{"formula": "low-density a-InGaZnO4 (ρ = 5.24 g/cm³)", "case": "Zn atom (bonded to 4 O; 3.49 Å from the defect) at an O vacancy (charge 0; the missing O was bonded to 1 In, 1 Ga and 1 Zn; nearest metals In at 1.4 Å, Ga at 1.4 Å, Zn at 2.6 Å, Zn at 3.4 Å and Zn at 3.5 Å)", "xc": "LAK on r2SCAN geometries", "remark": "such values missed their lab check; a learned potential made the glass", "zinc-67 quadrupolar coupling C_Q [MHz]": -22.5}
{"formula": "amorphous In-Ga-Zn-O (In:Ga:Zn = 2:1:2)", "case": "Zn atom (bonded to 5 O at 1.87 to 2.28 Å), non-defective cell, melt-quench realization 1", "xc": "HSE06 on r2SCAN geometries", "remark": "such values missed their lab check; a learned potential made the glass", "zinc-67 quadrupolar coupling C_Q [MHz]": -25.3}